DFT results

r2SCAN gives CoSrO6Br in No. 149 (ε_[0001] = -0.5%, uniaxial) a total energy per atom referenced to zero strain of 0.131 meV atom⁻¹ and a uniaxial stress (tension positive) of -0.685 GPa. MACE-MPA-0 (machine-learned potential) gives InAlAu2Pd8 in No. 2 a polycrystalline shear wave velocity of 1.773 km s⁻¹ and a Debye temperature from elastic constants of 236.3 K. r2SCAN predicts that AlScBi2O6 in No. 146 (biaxially strained by +0.75% in the (0001) plane) has a relative change in the (0001) interplanar spacing of -0.282 %. PBEsol predicts that AsB3O6 in No. 5 has an average volume per atom of 11 A^3/atom.